First-principles data

N dangling bond (backed by three Ga) with added H near the interface of SiO2 on GaN(1-100), located in GaN, interface 2 at a distance of 0.9 Å by DFT (r2SCAN) (remark: one site in one model; a lower structure may be missing; not checked against measurements) → binding energy (positive if bound) relative to interstitial H 5.7 Å into the GaN (Fermi level at the VBM of GaN) 2.53 eV, binding energy (positive if bound) relative to interstitial H 5.7 Å into the GaN (Fermi level at mid-gap of GaN) 3.46 eV, binding energy (positive if bound) relative to interstitial H 5.7 Å into the GaN (Fermi level at the CBM of GaN) 3.08 eV